According to rev-vdW-DF2//r²SCAN+rVV10, the etch step (*CH2)Si(CH3)3 + HF(g) → *CH3 + SiF(CH3)3(g) (HF breaking the last Si-C back bond) on α-cristobalite SiO₂(101) surface with 4.9 single silanols/nm² (computational cell spanning 1.63 nm² in the surface plane) (remark: r2SCAN+rVV10 missed its lab check on barriers) has an activation barrier relative to the adsorbed reactants of 1.30 eV, a TS energy relative to isolated reactants of 0.67 eV and a reverse barrier from the adsorbed products of 2.45 eV.
At the ωB97M-V//r²SCAN+rVV10 level, the ligand transfer O* + COCl2 → O-COCl* + Cl*, which hands Cl to a top Al atom (originally bonded to 3 O) on bare amorphous Al2O3 (1.11 nm² cell) (remark: not checked against measurements; a higher saddle may lie on the way; one patch of a glass that a learned potential made; the ligand ends on another atom; the saddle covers only a later part of the step) shows an activation barrier relative to the adsorbed state of 0.60 eV and a transition state energy with respect to the separated reactants of -0.95 eV.
At the HSE06-D3(BJ)//r²SCAN+rVV10 level, the etch step H2O2(g) → H2O (near the surface, with no covalent bond to it) + O (on the site's neighbour Si and a further Si), with the surface's Si-Si parted (the first reaction of H2O2 near the Si-Si back bond of (*Si)2(*SiH)SiH; biaxially strained by -2%) on (2×1)-reconstructed Si(100) surface with each dimer atom capped by a single H (computational cell spanning 1.14 nm² in the surface plane) (remark: r2SCAN+rVV10 missed its lab check on barriers; another bond may react more easily) shows an activation barrier relative to the adsorbed reactants of 1.21 eV, a TS energy relative to isolated reactants of 0.97 eV and an overall activation energy (maximum energy increase from any state to any subsequent state) of 1.21 eV.
At the r²SCAN+rVV10 level, the reaction N-SiH2(NHtBu)* + H → N-SiH2* + tBuNH2 (ligand's removal by a hydrogen atom; following N-H* + SiH2(NHtBu)2 → N-SiH2(NHtBu)* + tBuNH2; the grafted Si is bonded to one NH of the surface) on β-Si₃N₄(0001) (NH₂: 6.0/nm², NH: 6.0/nm²) (calculated in a cell of 1.50 square nanometers) (remark: not checked against measurements; the saddle covers only part of the step) shows an energy barrier relative to the adsorbed reactants of 0.44 eV, a TS energy relative to isolated reactants of 0.30 eV and a reverse barrier from the adsorbed products of 0.29 eV.
At the r²SCAN+rVV10 level, the reaction Ge-H* + MgCp2 → Ge-Mg(C5H5)* + CpH (ligand exchange on a hydrogen-ended surface) on Ge(100)-2×1 with both atoms of every dimer capped by a single H (cell cross-section 1.28 nm² parallel to the surface) (remark: not checked against measurements) shows an activation barrier relative to the adsorbed state of 1.04 eV, an E_TS relative to separated reactants of 0.55 eV, a reverse barrier from the adsorbed products of 0.62 eV and a maximum uphill energy along the full pathway through desorption, from any state to any later one of 1.04 eV.
According to r²SCAN+rVV10, the ligand transfer F* + GeCl4 → Cl* + GeFCl3, which hands Cl to a top Hf atom (originally bonded to 5 F and 1 O) on amorphous HfO₂ surface with an F coverage of 6.7 nm⁻² (simulation cell with a 1.19 nm² cross-section parallel to the surface) (remark: this method missed its lab check on barriers; one patch of a glass that a learned potential made; the barrier may be largely the molecule's release from another site; the surface is metastable, as it has a lower form) has an activation barrier relative to the adsorbed state of 0.88 eV, a transition state energy with respect to the separated reactants of 0.12 eV, a reverse barrier from the adsorbed products of 0.39 eV and an effective activation energy E_a,eff (largest uphill climb from any state to a later one, desorption included) of 1.08 eV.